First-principles data

| Formula | Space group | Theory | Remark | Near-Fermi-level density of states (DOS, window half-width ≈ 0.4 eV) [states/eV per atom] |
|---|---|---|---|---|
| MgCu2SnTe4 | P-42m | HSE06 hybrid DFT | doubtful: the average over energy may be far from the value at the Fermi level itself, and can even change the other way | 0.094 |